Calculated properties

Q: What does r2SCAN give for a dilute La solute in Ti5Si in R32 (remark: it replaces Si)?
A: The ΔH_sol at saturation is 2.12 eV and the solute relaxation volume is 17.6 Å³ per solute atom.

Task: estimate the r2SCAN result for a dilute Sr solute in C40 TaSi2 (remark: it replaces Ta).
Answer: ΔH_sol at saturation 5.19 eV, solute relaxation volume 16.8 Å³ per solute atom and strongest solute–vacancy binding energy among neighboring sites 1.36 eV

Q: What does r2SCAN give for a dilute C solute on Ge's site in ScGe2 in Cmcm?
A: The ΔH_sol at saturation is 2.41 eV and the solute relaxation volume is -14.2 Å³ per solute atom.

Q: What does r2SCAN give for a dilute Mn solute in orthorhombic intermetallic NbPd2 in Immm (remark: it replaces Nb)?
A: The ΔH_sol at saturation is 0.57 eV, the solute relaxation volume is -2.0 Å³ per solute atom and the solute magnetic moment is 4.0 Bohr magnetons.

Q: What does r2SCAN give for a dilute As solute in tetragonal La3In4Ge (lanthanum indium germanide) in I4/mcm (remark: it replaces Ge)?
A: The ΔH_sol at saturation is 0.20 eV and the solute relaxation volume is -0.7 Å³ per solute atom.

Q: What does r2SCAN give for a dilute Si solute in cubic intermetallic MnCu3 in Pm-3m (remark: it replaces Cu)?
A: The ΔH_sol at saturation is 0.24 eV, the solute relaxation volume is -0.8 Å³ per solute atom and the solute magnetic moment is 0.1 Bohr magnetons.

Task: estimate the r2SCAN result for a dilute Mn solute in orthorhombic NbCoAs (niobium cobalt arsenide) in Pnma (remark: it replaces Nb).
Answer: ΔH_sol at saturation 0.11 eV, solute relaxation volume -2.0 Å³ per solute atom and solute magnetic moment 3.8 Bohr magnetons

Task: estimate the r2SCAN result for a dilute scandium-for-chromium substitution (Sc_Cr) in orthorhombic Cr3C (chromium carbide) in Pnma.
Answer: ΔH_sol at saturation 1.82 eV and solute relaxation volume 6.3 Å³ per solute atom

Q: What does r2SCAN give for a dilute Ti solute on Nb's site in Nb2CS MAX phase in P63/mmc?
A: The ΔH_sol at saturation is -0.06 eV and the solute relaxation volume is -2.0 Å³ per solute atom.

Task: estimate the r2SCAN result for a dilute Si solute in monoclinic Ga2Ti7O6 (gallium titanium oxide) in C2/m (remark: it replaces Ga).
Answer: ΔH_sol at saturation 0.01 eV and solute relaxation volume -2.2 Å³ per solute atom

Task: estimate the r2SCAN result for a dilute Ta solute in cubic CrGe (chromium germanide) in P213 (remark: it replaces Cr).
Answer: ΔH_sol at saturation 0.25 eV, solute relaxation volume 4.6 Å³ per solute atom and solute magnetic moment 0.1 Bohr magnetons

Task: estimate the r2SCAN result for a dilute Cu solute in Heusler Co2MnGa in Fm-3m (remark: it replaces Co).
Answer: ΔH_sol at saturation -0.23 eV and solute relaxation volume 3.9 Å³ per solute atom

Task: estimate the r2SCAN result for a dilute Cu solute in Hf2Ga3 in Fdd2 (remark: it replaces Ga).
Answer: ΔH_sol at saturation 0.34 eV and solute relaxation volume -2.5 Å³ per solute atom

Task: estimate the r2SCAN result for a dilute Ta solute in FeB-type TiSi (remark: it replaces Ti).
Answer: ΔH_sol at saturation 0.04 eV and solute relaxation volume 0.4 Å³ per solute atom

Task: estimate the r2SCAN result for a dilute Ga solute in tetragonal CaAg2Ge2 (calcium silver germanide) in I4/mmm (remark: it replaces Ag).
Answer: ΔH_sol at saturation -0.06 eV and solute relaxation volume 0.0 Å³ per solute atom

Q: What does r2SCAN give for a dilute Ga solute in GdFeO3-type SrRuO3 (remark: it replaces Ru)?
A: The ΔH_sol at saturation is -0.05 eV and the solute relaxation volume is -2.6 Å³ per solute atom.